Computed values

| Compound | Space group | Case | Method | Remark | Result |
|---|---|---|---|---|---|
| bare Pt(111) | - | ordered monolayer of the alcohol C8H18O (R-OH → RO* + ½ H2, R = octyl), 4.28 molecules per nm², 2 per cell | BEEF-vdW on rev-vdW-DF2 geometries | this kind of calculation missed its lab check; such changes were mostly too negative | ΔΦ -1.21 eV |
| gas-phase protolytic ligand exchange between TiBr₄ and CH₃C(O)OH forming Ti(CH₃C(O)O)Br₃ and HBr | - | - | transition-state theory with Eckart tunneling on PBE0-D3(BJ)//ωB97X-D3(BJ) | the same calculation in ωB97M-V missed its lab check on rates | log10(k_∞/cm³ molecule⁻¹ s⁻¹) at 100 °C -15.8; log10(k_∞/cm³ molecule⁻¹ s⁻¹) at 200 °C -15.4; log10(k_∞/cm³ molecule⁻¹ s⁻¹) at 300 °C -15.1; log10(k_∞/cm³ molecule⁻¹ s⁻¹) at 400 °C -14.9 |
| AlAs | F4̄3m | As PKA, bonded to 4 Al, 144-atom cell at 0 K, kicked along [0.17 -1 0.01], 48° from pointing at a bonded neighbour, on a line that passes 1.6 Å from the Al atom 4.4 Å ahead, one trajectory after a recoil of 17.2 eV | RPBE on r2SCAN geometries | not checked against measurements | trajectory maximum of E_pot − E_pot(perfect crystal) 12.07 eV |
| anatase cell of 16 TiO₂ units with 1 La and 1 V occupying Ti positions | - | lowest arrangement found, stress-free, space group P1 | DFT (LDA) | not checked against measurements | computed band gap 1.90 eV |
| cubic ZnS | - | point defect Co_Zn, net spin 3 μB at charge 0 and 2 μB at charge -1 | HISS | - | ΔQ (0/-1) 1.91 amu^½ Å; ΔR_max between charge states 0 and -1 0.13 Å |
| wurtzite AlN | P63mc | C on N's site next to a vacancy of Al, net spin 0 μB at charge 0 and 1 μB at charge -1, in a metastable form at charge 0 | DFT (r2SCAN) | one charge is never the lowest (negative U); the same atoms are lower as another defect; a lower electronic state was found; this method missed its lab check | acceptor ionization energy (0/1-) 0.51 eV; E_c − ε(0/1-) 4.40 eV |
| the aqueous cleavage of the In-O bond of InF2(H2O)-OIn(OH)2(H2O) (a cluster model of In2O3) by water | - | 3 further explicit waters, in pure water, hydrolysis | ωB97M-V/C-PCM//B3LYP-D4 | this method missed its lab check; the metal has fewer neighbors than in many solids, so may react far more easily than its film; the metal may hold too few waters; ωB97M-V's barriers on metals are below measured ones; forms with a further bridge, which can be much lower, were left out | free energy of activation ΔG_act (25 °C, max. rise from reactants or any prior minimum) 47.3 kJ/mol; log10 k (Eyring, per bond, k in s⁻¹, 25 °C, pure water) 4.5 |
| Si–Si bond-breaking reaction between HF₂⁻ and Si(OH)₃-Si(GeH₃)₃, a cluster model for SiGe, in water | - | 3 further explicit waters, etchant at 1 mol/L, associative path | PBE0-D3(BJ)/SMD//B3LYP-D4 | this method missed its lab check; the vibrations don't confirm a saddle | ΔG(TS2, Si–Si cleavage) vs. separated reactants at 25 °C 38.5 kJ/mol |
| amorphous In-Ga-Zn-O (In:Ga:Zn = 4:2:3) | - | In atom (neighbours O at 2.06, 2.07, 2.11, 2.11 and 2.45 Å; nearest metal Zn at 3.19 Å; 5.25 Å from the defect) at an O vacancy holding one H (charge 0; as H on metal; the missing O was bonded to 3 In and 1 Zn; nearest metals In at 1.9 Å, In at 2.4 Å, Zn at 2.5 Å, In at 2.6 Å and Zn at 3.6 Å) | HSE06 on r2SCAN geometries | not checked against measurements; a learned potential made the glass; it may ionize in a larger cell; this method's Ga and In couplings were 30 to 70% too small in two measured radicals; the isotropic part lacks core polarization; this form is never the stable one in HSE06 | Fermi contact term for ¹¹⁵In 174 MHz; principal ¹¹⁵In hyperfine coupling constant of least magnitude 170 MHz; ¹¹⁵In hyperfine interaction along the principal axis of second-strongest coupling 171 MHz; principal ¹¹⁵In hyperfine coupling constant of greatest magnitude 180 MHz |
| adsorbate-free TiC(100) | - | ordered monolayer of the carboxylic acid C13H26O2 (R-COOH → RCOO* + ½ H2, R = dodecyl), 5.36 molecules per nm², 1 per cell | rev-vdW-DF2 | not checked against measurements | energy change per molecule on reaction of the gas with the uncoated surface (negative if energy is released) -1.86 eV; area-normalised energy of reaction between the uncoated substrate and the vapour (negative when exothermic) -10.0 eV/nm²; work function of the bare surface 4.66 eV |
| reaction Hf(N(CH3)2)3(NH2)(Cp)* → Hf(N(CH3)2)2(NH2)(Cp)* + N(CH3)2* on Hf/N-terminated HfN(100) | - | - | harmonic transition-state theory on r2SCAN+rVV10//rev-vdW-DF2 | the same calculation in rev-vdW-DF2 missed its lab check on barriers | base-10 logarithm of the forward reaction rate constant in s⁻¹ at 200 °C 8.0; base-10 logarithm of the forward reaction rate constant in s⁻¹ at 300 °C 9.0; base-10 logarithm of the forward reaction rate constant in s⁻¹ at 400 °C 9.6; log10 of the backward rate constant in site⁻¹ s⁻¹ at 300 °C and unit coverages 1.4 |
| GaAs(110) with Ga-OH and As-H surface groups, one on each top Ga and As atom | - | reaction O-H* + InMe3 → O-InMe2* + CH4 (first ligand exchange), 1.35 nm² cell | r2SCAN+rVV10 | - | product-state bond length of the newly formed In–O bond 2.08 Å |